Calculated properties

Q: What does HSE06+BSE give for ferroelectric orthorhombic ZrO$_2$ (under biaxial strain of +3% in the (010) plane)?
A: The index of refraction at 589 nm (excitons included) is 2.330.
When unstrained ZrO2 (phase not stated) is measured, the refractive index is 2.14 (at 760 nm).

Task: estimate the G0W0+BSE result for C4H4Cl2 [P-1] (at 6 GPa).
Answer: index of refraction at 589 nm (excitons included) 2.011

Q: What does HSE06+BSE give for MgO [Pm-3m] (P = 8 GPa)?
A: The index of refraction at 589 nm (excitons included) is 1.930.
Experimentally, MgO (periclase, Fm-3m) at ambient pressure has a refractive index of 1.737 (single crystal, at 589 nm, synthetic).

Task: estimate the G0W0+BSE result for SiGe$_3$N$_4$O$_2$ [P1] (under biaxial strain of +4.5% in the (001) plane).
Answer: index of refraction at 589 nm (excitons included) 1.926

Task: estimate the G0W0+BSE result for GaBN$_2$ [P3m1] (under biaxial strain of -1% in the (0001) plane).
Answer: index of refraction at 589 nm (excitons included) 2.369

Task: estimate the HSE06+BSE result for orthorhombic AgCNS [Pnnm] (under biaxial strain of +2% in the (001) plane).
Answer: index of refraction at 589 nm (excitons included) 2.142

Task: estimate the HSE06+BSE result for YCO [C2/m].
Answer: index of refraction at 589 nm (excitons included) 2.272

Task: estimate the HSE06+BSE result for high-pressure clinoenstatite (MgSiO3) [C2/c].
Answer: index of refraction at 589 nm (excitons included) 1.719
Measurements on MgSiO3 (clinoenstatite, P21/c) find a refractive index of 1.654 (at 589 nm).

Task: estimate the HSE06+BSE result for KYbBr3 [Pm-3m] (+1.5% biaxial strain in the (111) plane).
Answer: index of refraction at 589 nm (excitons included) 1.875

Q: What does HSE06+BSE give for K2NiF4-type Ca$_2$GeO$_4$ [I4/mmm]?
A: The index of refraction at 589 nm (excitons included) is 2.021.

Q: What does HSE06+BSE give for LaY$_3$Hf$_4$O$_{14}$ [R-3m]?
A: The index of refraction at 589 nm (excitons included) is 2.092.

Task: estimate the G0W0+BSE result for MgZnS$_2$ [P-4m2] (+1.5% biaxial (001) strain at constant perpendicular cell length).
Answer: index of refraction at 589 nm (excitons included) 2.264

Q: What does G0W0+BSE give for Sr$_2$Sn$_3$O$_8$ [C2/m]?
A: The index of refraction at 589 nm (excitons included) is 1.937.

Q: What does HSE06+BSE give for Ca1 O8 Sr1 Y4 [F-43m] (-1.6% biaxial strain in the (001) plane)?
A: The index of refraction at 589 nm (excitons included) is 1.987.

Q: What does HSE06+BSE give for α-PbO2-type GeO$_2$ (-3% biaxial (010) strain at constant perpendicular cell length)?
A: The index of refraction at 589 nm (excitons included) is 1.937.
In the lab, unstrained GeO2 (phase not stated) shows a refractive index of 2.016 (at 589 nm, 6-coordinate polymorph).

Q: What does HSE06+BSE give for Ca$_2$MgO$_3$ [Immm]?
A: The index of refraction at 589 nm (excitons included) is 1.970.